First-principles data

compound, symmetry, theory, remark, formation energy per atom [eV per atom]
Pb6Cr2Mo, C222, DFT (PBE), not the ground state; doubtful, 0.6